- Cu5Sc5O13 (P1), (100) slab, terminated by Cu over O, from the bulk band edges: HSE06 E_vac − E_CBM 4.87 eV
- ordered GaSb0.5P0.5 (I-42d), (101) slab, terminated by Ga over P, from the bulk band edges: r2SCAN E_vac − E_CBM 4.01 eV
- Sc3MoO7 (C2221), (110) surface, ending in O over 2 O and 2 Sc, from the bulk band edges: r²SCAN+U E_vac − E_CBM 4.61 eV
- MgSnP2 (I-42d), (110) surface, ending in MgSnP2 over MgSnP2, from the bulk band edges: r2SCAN E_vac − E_CBM 3.85 eV
- SrLaGaS4 (P2_1/m), (011) slab, terminated by S over Sr, from the bulk band edges: r²SCAN+rVV10 E_vac − E_CBM 3.13 eV
- Zn3MnSe4 (I-42m), (102) slab, terminated by Zn3MnSe4 over Zn3MnSe4, from the bulk band edges: HSE06 E_vac − E_CBM 3.77 eV
- BaCaSn2O6 (Pmn2_1), (010) slab, terminated by 2 O over BaSn2O, from the bulk band edges: HSE06 E_vac − E_CBM 3.57 eV
- ZrSi2O6 (C2/c), (11-1) slab, terminated by O over Si, from the bulk band edges: HSE06 E_vac − E_CBM 2.67 eV
- betaII-Li2ZnSiO4, (110) slab, terminated by Zn over O, from the bulk band edges: r2SCAN E_vac − E_CBM 1.69 eV
- orthorhombic perovskite YInO3, (121) slab, terminated by O over 2 O, from the bulk band edges: r2SCAN E_vac − E_CBM 3.34 eV
- cubic Mg2Ge, (331) slab, terminated by Mg over Ge, from the bulk band edges: r2SCAN E_vac − E_CBM 3.34 eV
- orthorhombic WO3 (Pbcn), (101) slab, terminated by 0.5 W (out of WO) over W0.5O (out of WO), 2 O, 2 O, WO, WO and 2 O, from the bulk band edges: HSE06 E_vac − E_CBM 6.42 eV [observed: WO3 (P21/c): electron affinity 6.4 eV]
- SrZnAsF (P4/nmm), (100) surface, ending in SrZnAsF over SrZnAsF, from the bulk band edges: r2SCAN E_vac − E_CBM 2.64 eV
- NaErSe2 (R-3m), (10-11) slab, terminated by half a layer of Na over Se, from the bulk band edges: HSE06 (remark: 4f levels left out) E_vac − E_CBM 2.76 eV
- CuInTeS (I212121), (101) surface, ending in S over In, from the bulk band edges: HSE06 E_vac − E_CBM 4.85 eV
- schafarzikite-type NiSb2O4, (210) slab, terminated by 2 O (out of Ni2Sb2O4) over Sb (out of SbO2), Sb (out of SbO2), O, O (out of SbO2), Ni2SbO2 (out of Ni2Sb2O4) and SbO2, from the bulk band edges: r²SCAN+U E_vac − E_CBM 4.17 eV
- Zn2Sn2AsP3 (C2), (20-1) slab, terminated by half a layer of As over Sn, from the bulk band edges: HSE06 E_vac − E_CBM 3.64 eV
- α-SrGeO3, (110) slab, terminated by half a layer of SrO2 over O, from the bulk band edges: r2SCAN E_vac − E_CBM 2.07 eV
- Sr2HfS4 (Pbam), (111) surface, ending in 2 S over Sr, from the bulk band edges: HSE06 E_vac − E_CBM 2.39 eV
- Ga7BN8 (Cm), (001) surface, ending in GaBN2 over Ga2N2, from the bulk band edges: HSE06 E_vac − E_CBM 3.21 eV
- Ba2HfSnO6 (Fm-3m), (100) slab, terminated by Ba2O2 over HfSnO4, from the bulk band edges: HSE06 E_vac − E_CBM -1.07 eV
- MgB7 (Imma), (011) slab, terminated by 2 B over MgB2, from the bulk band edges: HSE06 E_vac − E_CBM 3.62 eV
- Cu3VTe3S (R3m), (10-11) slab, terminated by half a layer of Cu over 2 Te, from the bulk band edges: HSE06 E_vac − E_CBM 3.32 eV
- PbBiVO5 (C2/m), (11-1) slab, terminated by Pb over O, from the bulk band edges: HSE06 E_vac − E_CBM 2.43 eV